First-principles data

Compound & Method & Remark & Log10 of the rate of crossing the barrier through the sheet in s⁻¹ (per opening, from the gas at 1 bar, 25 °C) & Log10 of the prefactor for crossing the barrier through the sheet in s⁻¹ (per opening, from the gas at 1 bar, 25 °C) & Log10 of the rate of crossing the barrier through the sheet in s⁻¹ (per opening, from the gas at 1 bar, 400 °C) & Log10 of the prefactor for crossing the barrier through the sheet in s⁻¹ (per opening, from the gas at 1 bar, 400 °C) \\
\hline
one N2 molecule on free-standing graphene with a divacancy whose 4 rim atoms are replaced by O & transition-state theory on r2SCAN+rVV10 & not checked against measurements; rough, by a factor of ten or more; no tunnelling & -75.3 & 3.2 & -30.9 & 3.9 \\